r²SCAN gives monoclinic Ca3GeO8Sr3 in C2/m, monoclinic (+1.5% (001) biaxial strain) a longest Ca–neighbour distance in the first coordination sphere of 2.499 Å and a strain perpendicular to the (001) plane of -0.820 %.
LMBJ gives triclinic GeN2OSi in P1, triclinic (+1.5% (001) biaxial strain) a calculated band-gap energy of 5.1 eV.
vdW-DF-cx gives orthorhombic PtRh in Pmmn, orthorhombic an atomic volume of 14 Å³ per atom.
When unstrained AlSb (cubic, F-43m) is measured, the density is 4.26 g/cm³ (298 K). r²SCAN predicts that cubic AlSb (aluminum antimonide) in F-43m, cubic (+2% strain applied along the [110] axis) has a density of 4.138 g/cm3, an average distance from each atom to its closest neighbor of 2.679 Å, a shortest Al nearest-neighbour distance of 2.679 Å, a longest Al–neighbour distance in the first coordination sphere of 2.695 Å and a mean ε_trans of -0.497 %.